Computed values

hexagonal WO3 [No. 191] was studied in r²SCAN+U, where its magnetic moment equals 0.0 μB/atom.

Within r2SCAN meta-GGA, Ca5Ga2As6 [No. 55] is found to have a magnetic moment of 0.0 μB/atom.

Within r2SCAN meta-GGA, ThSn2 [Cmcm] is found to have a magnetic moment of 0.0 μB/atom.

Ag3Ir(CN)6 [No. 8] was studied in r2SCAN meta-GGA, where its magnetic moment equals 0.0 μB/atom.

Within r2SCAN meta-GGA, MnCu2P2 [No. 164] is found to have a magnetic moment of 0.7 μB/atom.

Within r²SCAN+rVV10, Li2BaGeS4 [No. 121] is found to have a magnetic moment of 0.0 μB/atom.

Within r2SCAN meta-GGA, ScNb2C2 [No. 166] is found to have a magnetic moment of 0.0 μB/atom.

Within r²SCAN+rVV10, BeBrCl [C2/m] is found to have a magnetic moment of 0.0 μB/atom.

Within DFT (PBEsol), LiPdPtBe [No. 216] is found to have a magnetic moment of 0.0 μB/atom.

Within r2SCAN meta-GGA, Pd26Al27 [No. 221] is found to have a magnetic moment of 0.0 μB/atom.

Within r²SCAN+U, Cs2MgMnCl6 [No. 225] is found to have a magnetic moment of 0.0 μB/atom.

Within DFT (PBE), Zr3Ru2Pd [Cmmm] is found to have a magnetic moment of 0.0 μB/atom.

GeS [No. 12] was studied in r²SCAN+rVV10, where its magnetic moment equals 0.0 μB/atom.

spinel Y2CdSe4 was studied in r²SCAN+rVV10, where its magnetic moment equals 0.0 μB/atom.

Within r2SCAN meta-GGA, NaIn2 [No. 194] is found to have a magnetic moment of 0.0 μB/atom.

Within r²SCAN+rVV10, CsHgBrCl2 [No. 154] is found to have a magnetic moment of 0.0 μB/atom.

YTcSi [No. 129] was studied in r2SCAN meta-GGA, where its magnetic moment equals 0.1 μB/atom.

Sn2(BF4)F3 [P3m1] was studied in r²SCAN+rVV10, where its magnetic moment equals 0.0 μB/atom.

Within r2SCAN meta-GGA, BaNdO(BO3) [No. 155] (remark: 4f moments left out) is found to have a magnetic moment of 0.0 μB/atom.

D023 HfAl3 [No. 139] was studied in r2SCAN meta-GGA, where its magnetic moment equals 0.0 μB/atom.

HgIn2Sn2 [No. 11] was studied in r²SCAN+rVV10, where its magnetic moment equals 0.0 μB/atom.

Ca3In [No. 221] was studied in r2SCAN meta-GGA, where its magnetic moment equals 0.2 μB/atom.

KBaHg2Pb2 [P-6m2] was studied in DFT (PBE), where its magnetic moment equals 0.0 μB/atom.

Ca3GeS4 [R3m] was studied in HSE06 hybrid DFT, where its magnetic moment equals 0.0 μB/atom.

Within DFT-LDA, NbSbSeS [No. 156] is found to have a magnetic moment of 0.0 μB/atom.

CsNaRhH5 [No. 25] was studied in r2SCAN meta-GGA, where its magnetic moment equals 0.0 μB/atom.

Within DFT (PBEsol), PtB [No. 194] is found to have a magnetic moment of 0.0 μB/atom.

Within r2SCAN meta-GGA, TiBeC [No. 187] is found to have a magnetic moment of 0.0 μB/atom.

K2BaW2O8 [No. 166] was studied in r2SCAN meta-GGA, where its magnetic moment equals 0.0 μB/atom.

Within r²SCAN+rVV10, monoclinic GeP is found to have a magnetic moment of 0.0 μB/atom.

Within r²SCAN+U, Ac2CoInO6 [No. 148] is found to have a magnetic moment of 0.0 μB/atom.

CsV3O6(TeO3)2 [No. 173] was studied in r2SCAN meta-GGA, where its magnetic moment equals 0.0 μB/atom.